Calculated properties

Within HSE06, Fe2 Ni1 Sn3 in Cmmm, orthorhombic is found to have a density of states within about 0.2 eV of the Fermi level of 0.338 states/eV per atom, a spin polarisation near the Fermi level of -1.12 % and a largest spin moment on one atom of 2.982 μB.
As1 Bi3 Te6 in R3m, rhombohedral was studied in r²SCAN+rVV10, where its volume equals 33.2 Å³ per atom.